Simulation summary

According to transition-state theory on r2SCAN+rVV10, (tert-butylimido)tris(dimethylamido)tantalum adsorbed on a full inhibitor layer of aniline (bound by aniline → C6H6N* + ½ H2; 2.7 per nm²) on clean W(110) (supercell area 1.48 nm², p$_{gas}$ = 10 Pa) (remark: not checked against measurements; with estimated vibrations) has a log10 of the equilibrium fractional coverage by the intact molecule, ignoring reactions (250 °C) of -7.0.
According to transition-state theory on r2SCAN+rVV10, the reaction [C2H3O2]* + Ru(cymene)(chd) → [C2H3O2]Ru(cymene)* + chd (Ru(cymene)(chd) = (1,3-cyclohexadiene)(p-cymene)ruthenium) at a full inhibitor layer of acetic acid (bound by AcOH + OH* → C2H3O2* + H2O; 3.4 per nm²) on amorphous SiO$_{2}$ surface with an OH density of 4.1 nm⁻² (supercell area 1.45 nm², p$_{gas}$ = 10 Pa) (remark: not checked against measurements; from a constrained structure, not a true saddle; one patch of a glass that a learned potential made; the products lie above the transition state; the slab has a lower form; with estimated vibrations) has a log10 of the reaction probability per collision (250 °C) of -29.5.